Calculated properties

Task: estimate the r²SCAN+rVV10 result for PtP4F12 in No. 217.
Answer: effective mass of electrons 4.00 mₑ